Calculated properties

trigonal InAl5P3Sb3 (P3m1, #156) / HSE06 / computed maximum bandgap in the neighbourhood of the Fermi energy 0.315 eV / computed energy gap between occupied and unoccupied states 0.315 eV
monoclinic Ta2CoSi2 (100) (C2/m, #12), film 4.2 angstroms in thickness / PBEsol / mean density of states in a window of roughly ±0.2 eV centred on E_F 0.829 states/eV per atom
Sr3HfNb2O9 (P4/mmm), neutral O vacancy (site 2 of 4), 30-atom cell, from the pure elements / HSE06 (remark: doubtful: it includes the strain energy of another functional's geometry) / formation energy 6.4 eV
tetragonal RuAl3 (P4_2/mnm, #136), In_Al center (9-fold site), substituted fraction x = 1/24 / r2SCAN / unit cell dimension a 6.497 Å / length of lattice vector c 6.630 Å / ⟨d_NN⟩ (dopant site, 9-fold coordination) 2.913 Å / ΔV_atom/V_atom 1.381 %